* triclinic GeSi₂P₄ (space group P1̄): r2SCAN+rVV10 formation energy -0.09 eV/atom
* monoclinic Cu₂TiO₄ (space group P2): DFT-r2SCAN atomic volume 10.6 A^3/atom
* tetragonal ZrNbCo₄Sn₂ (space group P4/mmm): r2SCAN+rVV10 formation energy -0.31 eV/atom
* monoclinic Y₂NiF₈ (space group C2/m): r2SCAN+U atomic volume 13.0 A^3/atom
* trigonal Sr₂LaO₃ (space group P3̄m1): DFT-r2SCAN magnetic moment per atom 0.00 Bohr magnetons per atom
* G-La₂Si₂O₇: DFT-HSE06 computed direct gap E_g^dir 7.01 eV, volumetric mass density 4.67 g/cc, decomposition energy (negative if stable) -42 meV atom⁻¹; vs experiment: density 4.71 g/cm³ (type G (pseudo-orthorhombic, P21/n), powder, X-ray density)
* monoclinic CoHfS₃ (space group P2₁/m): r2SCAN+rVV10 formation energy -1.20 eV/atom
* orthorhombic Cr₂Si (space group Pnma): r2SCAN+rVV10 volumetric mass density 5.57 g/cc, E_coh 4.22 eV/atom, DOS at the Fermi level 0.50 per eV per atom